Calculations on an F atom (bonded to B; one of 2 alike) of intact adsorbed BF3 on fluorinated monoclinic HfO2(-111) surface (18.3 F/nm²) (coverage 0.76 per nm²) with r²SCAN+rVV10 (remark: the surface is metastable, as it has a lower form; a bond of the surface opens) yield a F–B bond length of 1.32 Å and a height above the topmost non-hydrogen atom of the adsorbate-free surface of 1.3 Å.